Computed values

Compound  Space group  System  Functional  Remark  Result
PdInSb₄  #123  lattice parameters set to PdAgSb₄ values  r2SCAN+rVV10  -  density of electronic states g(E) within roughly 0.2 eV on either side of the Fermi level 0.505 states/eV per atom
Ba₂CaRuO₆  #87  -  r2SCAN meta-GGA  not the ground state  ΔHf -2.47 eV/atom